DFT results

Crystal; System; Method; Remark; Result
α-cristobalite SiO2(101) slab bearing 4.9 single silanols (≡Si-OH) per square nanometer of surface; band of the antisymmetric Ru-C stretch of C bonded to O and Ru (one mode per cell) at the reacting site after the step O-Ru(C5H5)(CO)2* + H2O → O-Ru(OH)(CO)2* + CpH (earlier: RuCpEt(CO)2 binds at O-H and loses Et as C2H6), simulation cell of 1.6 nm²; rev-vdW-DF2; the product may have lower forms; average length of the bonds undergoing the stretching vibration 1.832 Å
otherwise hydrogen-covered silicon (110) face; band of the Si-H stretch of SiH bonded to three Si (2 modes per cell) beside the reacting site before the step AsH3(g) → AsH2* + H* (at two bonded surface atoms (bare Ge and bare Ge)), simulation cell of 1.3 nm²; GGA-PBEsol; -; average length of the bonds undergoing the stretching vibration 1.510 Å
Ru(0001), with a quarter layer of O in hcp hollows (2×2); "band of the C-C stretch of CH bonded to two C and Pt (mixed with the bend of CH bonded to two C and Pt; C-C stretch of CH3 bonded to C; the 3rd highest in wavenumber of 3 such; one mode per cell) at the reacting site after the step Pt(MeCp)Me3 → Pt(MeCp)Me2* + Me*, 1.0 nm² cell"; rev-vdW-DF2; the product may have lower forms; average length of the bonds undergoing the stretching vibration 1.429 Å
β-Si3N4(0001) with 6.0 NH2 and 6.0 NH per nm²; band of the Si-N stretch of NH bonded to Ru and Si (one mode per cell) at the reacting site after the step N-H* + RuCp2 → N-Ru(C5H5)* + CpH, 1.5 nm² cell; r2SCAN+rVV10; the product may have lower forms; "average length of the bonds undergoing the stretching vibration 1.703 Å; k_∥ (Cartesian, interatomic, along the bond) 21.8 eV/Å²; contrib. of named motion to band 61 %"